Calculated properties

| compound | symmetry | functional | remark | E_mix (ref. Sc₅SiSe₄ and Sc₅SiS₄, both I4/m) [meV/atom] |
|---|---|---|---|---|
| Sc₅SiSeS₃ | Cm | MS1 | doubtful: it includes the strain energy of another functional's geometry | 7.302 |